According to ωB97X-D3(BJ), gaseous SnMe2(NH2)2 (name: diamidodimethyltin) has a centre-to-ligand Sn–C distance of 2.119 Å, a centre-to-ligand Sn–N distance of 2.034 Å, a C-Sn-C bond angle of 117 deg, a C–Sn–N valence angle of 106 deg and a N-Sn-N bond angle of 115 deg. According to ωB97X-D3(BJ), gaseous SnMe3(SiH3) (name: trimethyl(silyl)tin) has a centre-to-ligand Sn–C distance of 2.137 Å, a r(Sn-Si) of 2.539 Å, a C-Sn-C bond angle of 109 deg and a C–Sn–Si valence angle of 110 deg. According to ωB97X-D3(BJ), gaseous SnEt2Cl⁺ (singlet, cation of: chlorodiethyltin) has a centre-to-ligand Sn–C distance of 2.114 Å, a r(Sn-Cl) of 2.262 Å, a C-Sn-C bond angle of 137 deg and a C–Sn–Cl valence angle of 111 deg. According to ωB97X-D3(BJ), gaseous SnMe3(SiMe3)⁺ (doublet, cation of: trimethyl(trimethylsilyl)tin) has a centre-to-ligand Sn–C distance of 2.116 Å, a r(Sn-Si) of 2.783 Å, a C-Sn-C bond angle of 117 deg and a C–Sn–Si valence angle of 100 deg. At the ωB97X-D3(BJ) level, gaseous SnEtCl3 (name: trichloro(ethyl)tin) shows a centre-to-ligand Sn–C distance of 2.112 Å, a centre-to-ligand Sn–Cl distance of 2.301 Å, a smallest C–Sn–Cl valence angle of 111 deg, a θ_max(C–Sn–Cl) of 114 deg, a smallest Cl–Sn–Cl bond angle of 106 deg and a θ_max(Cl–Sn–Cl) of 107 deg. According to ωB97X-D3(BJ), gaseous SnMe3(dmae) (name: (2-dimethylaminoethoxo)trimethyltin) has a centre-to-ligand Sn–C distance of 2.129 Å, a r(Sn-O) of 1.987 Å, a r(Sn-N) of 3.044 Å, a smallest C–Sn–C bond angle of 108 deg, a θ_max(C–Sn–C) of 117 deg and a smallest C–Sn–N valence angle of 78 deg.